With HSE06, we obtain for orthorhombic CuO [#29] (in the unit cell of SnO) a magnetic moment of 0.50 μB/atom. With LDA (VWN), we obtain for cubic ScTiMn4 [#216] a magnetic moment of 0.25 μB/atom. Calculations on tetragonal Cu2Co2PtNi [#123] with PBEsol yield a magnetic moment of 0.66 μB/atom. With r2SCAN, we obtain for trigonal WCrSi2C4 [#156] a magnetic moment of 0.29 μB/atom.